bare Pd(111), reacted SiH(NMe2)3 (split into C6H18N3Si (on Pd) and H (on Pd)), coverage 0.95 per nm² / r2SCAN on r2SCAN+rVV10 geometries (remark: other products may be lower) / work function (WF) of the surface with the adsorbed species: 3.66 eV
Si(111) carrying a monolayer of CH3, one on every top Si, one impact of a neutral 50 eV Ar atom, θi = 0°, impact parameters 1.03 Å to H (2.3 Å above the top) and 1.30 Å to H (2.3 Å above the top), T = 0 K, depth zero at the host's topmost atom and positive inward / r2SCAN molecular dynamics (remark: one trajectory, not a mean) / projectile KE after 27.5 fs: 35.67 eV / projectile KE after 32.2 fs: 32.35 eV / projectile KE after 54.1 fs: 26.70 eV / projectile KE after 62.1 fs: 10.76 eV / projectile KE after 88.6 fs: 2.51 eV / projectile KE after 187.4 fs: 1.47 eV
amorphous ternary oxide containing indium and gallium in a mole ratio of 2 to 1, O atom (neighbours Ga at 1.84 Å (which has 4 O), In at 2.08 Å (5 O), In at 2.19 Å (5 O); 2.13 Å from the defect) at an O vacancy (charge +2; the missing O was bonded to 2 In and 1 Ga; nearest metals Ga at 2.0 Å, In at 2.3 Å, In at 2.6 Å, Ga at 2.9 Å and Ga at 3.7 Å), broadening of 1 eV, energy axis shifted so the ZnO peak matches experiment / r2SCAN with a full core hole (remark: such values missed their lab check; a learned potential made the glass) / O K-edge XANES onset energy at σ = 0.25 Mb: 531.69 eV / centroid energy of the O K-edge absorption spectrum between 528 and 548 eV: 538.28 eV / position of the 1st of 3 absorption peaks at the O K edge: 534.4 eV / E_peak (O K-edge XAS, 2nd of 3 peaks): 537.8 eV / O K-edge absorption peak energy (3rd of 3 peaks): 544.0 eV
gallium(III) nitride (GaN), substitutional F on the N site paired with substitutional Fe on the Ga site, charge +1, spin 2, about Cs symmetry, nucleus: Ga with 4 N at 1.94 to 1.96 Å, 2.88 Å from the atom with the most spin, mean of 2 alike / r2SCAN on HSE06 geometries (remark: the isotropic part lacks core polarization; in a test radical the isotropic part was over 25% off the all-electron value) / A_iso(⁶⁹Ga): 9.68 MHz / ⁶⁹Ga anisotropic hyperfine parameter b (A∥ = a + 2b): 0.89 MHz